DFT results

When Co3Ir2Si5 (C2/m) is calculated with r2SCAN meta-GGA, the shortest distance from Ir to its first shell of neighbours is 2.376 Å and the longest distance from Ir to its first shell of neighbours is 2.825 Å.